First-principles data

At the RPBE level, the rock-salt zirconium carbide(001) surface (Fm-3m) (7.1-Å-thick slab) shows a density of states N(E) averaged over approximately EF ± 0.2 eV of 0.181 states/eV per atom.

At the r²SCAN level, B2 TiCo (Pm-3m) shows a density of states N(E) averaged over approximately EF ± 0.2 eV of 0.619 states/eV per atom, a Fermi-surface average of vF of 4.150 10⁵ m/s and a highest spin moment of any atom of 1.339 Bohr magnetons.

According to PBEsol, NaCl-type aluminum arsenide has a density of states N(E) averaged over approximately EF ± 0.2 eV of 0.395 states/eV per atom and a Fermi-surface average of vF of 7.486 10⁵ m/s.

According to LDA, the (11-20) surface of TiCu (P-6m2) (7.9 Å film) has a density of states N(E) averaged over approximately EF ± 0.2 eV of 1.171 states/eV per atom.

According to LDA, a (11-20)-oriented surface of Nb2C (diniobium carbide) (P-3m1) (12.5-Å-thick slab) has a density of states N(E) averaged over approximately EF ± 0.2 eV of 0.573 states/eV per atom.

At the PBE level, the NiPdSi2(010) surface (Pmn2_1) (5.4-Å-thick slab) shows a density of states N(E) averaged over approximately EF ± 0.2 eV of 0.688 states/eV per atom.

According to PBEsol, TiMoNi4 (C2/m) has a density of states N(E) averaged over approximately EF ± 0.2 eV of 0.681 states/eV per atom.

At the PBEsol level, the rutile vanadium dioxide(100) surface (9.1-Å-thick slab) shows a density of states N(E) averaged over approximately EF ± 0.2 eV of 0.416 states/eV per atom, a spin polarization near EF of 87.57 % and a highest spin moment of any atom of 0.967 Bohr magnetons.